Q: What does PBEsol give for the (11-20) surface plane of AuCrTe2 [R-3m] (thickness t = 7.9 Å)?
A: The WF is 4.88 eV.

Task: estimate the r2SCAN result for the (001) surface plane of BaAuGe2 [Cmcm] (thickness t = 8.9 Å).
Answer: WF 3.43 eV

Q: What does PBEsol give for the (010) surface of Ag2Cu7Al3 [Imm2] (11.1 Å film)?
A: The WF is 4.56 eV.

Task: estimate the HSE06 result for the (001) surface plane of ZrTa5Ru6 [P2/m] (thickness t = 13.6 Å).
Answer: WF 4.79 eV

Task: estimate the r2SCAN result for the (110) surface of PdPt3Ge2 [Pmc21] (9.9 Å film).
Answer: WF 4.86 eV

Task: estimate the PBEsol result for the (001) surface plane of SnTe3 [P4/nmm] (thickness t = 12.9 Å).
Answer: WF 4.91 eV

Q: What does HSE12 give for a (110)-cut slab of TaMn (about 13 Å thick, with ruthenium in place of the outermost manganese)?
A: The WF is 5.11 eV.

Q: What does PBEsol give for the (010) surface plane of Ti2Pt3 [Cmcm] (thickness t = 9.5 Å)?
A: The WF is 4.67 eV.

Task: estimate the r2SCAN+rVV10 result for the (100) surface plane of Pt2Ni2Cu5Al [C2] (thickness t = 8.4 Å).
Answer: WF 5.04 eV

Q: What does HSE12s give for the (11-20) surface plane of Hf2Ni3CuAl2 [P3m1] (thickness t = 6.1 Å)?
A: The WF is 4.47 eV.

Task: estimate the PBEsol result for a (100)-cut slab of Pt4Ni4Ga (thickness ≈ 8 Å, indices referred to the ordered cell, Au substituted for the outermost Ni).
Answer: WF 5.20 eV

Task: estimate the LDA result for the (311) surface plane of L12 ScRh3 (thickness t = 3.5 Å).
Answer: WF 4.01 eV